Computed values

formula; space group; system; functional; specific surface energy [J/m2]; observed
Re2RuO6; P4_2/mnm; (110) facet; DFT (r2SCAN); 1.3; -
2H-VS2; P63/mmc; (0001) surface; r²SCAN+rVV10; 0.2; -
ordered Zr0.5Ti1.5MoFe6; P-62m; (0001) facet; DFT (r2SCAN); 2.5; -
anatase-type ZrO2; -; (100) facet; DFT (r2SCAN); 1.1; ZrO2 (monoclinic, P21/c): mean surface energy 2.9 J/m² (surface enthalpy, hydrated surface, averaged over facets, calorimetry on nanoparticles)